DFT results

intermetallic Ta2Sn [No. 139], (110) face, film thickness 10.0 Å
functional: GGA-PBEsol
workfunction: 4.55 eV

intermetallic Ru3Ga2Al [No. 65], (100) face, film thickness 4.2 Å
functional: AM05
workfunction: 4.42 eV